{"formula": "MoNi4Ru", "sg": "C2/m", "xc": "r2SCAN meta-GGA", "total magnetic moment per atom [Bohr magnetons per atom]": 0.14}
{"formula": "C₂₀H₁₆Cl₂N₄O₈Pt", "sg": "P1̄", "xc": "r2SCAN+rVV10", "H–C nearest-neighbor distance [Å]": 1.08, "N–C nearest-neighbor distance [Å]": 1.34, "O–Cl nearest-neighbor distance [Å]": 1.45, "N–Pt nearest-neighbor distance [Å]": 2.02}
{"formula": "(HBr)₂(HI)", "sg": "Cmc2₁", "xc": "r2SCAN+rVV10", "energy above the hull (EAH) [meV per atom]": 10, "cohesive energy [eV/atom]": 2.07, "mass per unit volume [g/cc]": 3.34, "energy of formation including the spin-orbit interaction [eV/atom]": -0.161}
{"formula": "PrHoS3", "sg": "Cmcm", "xc": "HSE06 hybrid DFT", "remark": "4f levels left out", "theoretical Eg [eV]": 1.52}